Simulation summary

## HfTi3O8 (P-1), interstitial H
r2SCAN with HSE06 band edges results
emission FWHM at 300 K for hole capture in charge state 0: 0.52 eV

## triclinic Ti7LiCs3O16 (P1), Cs interstitial
r2SCAN with HSE06 band edges results
remark: further charges may be stable
emission FWHM at 300 K for hole capture in charge state 0: 0.66 eV

## tetragonal AlGaAg2Se4 (I-4), Se vacancy
r2SCAN+rVV10 with HSE06 band edges results
emission FWHM at 300 K for hole capture in charge state -1: 0.28 eV

## tetragonal PrNaO2 (I4_1/amd), Na vacancy
r2SCAN with HSE06 band edges results
remark: further charges may be stable
luminescence band width at 300 K for capture of an electron by the defect with charge 0: 0.50 eV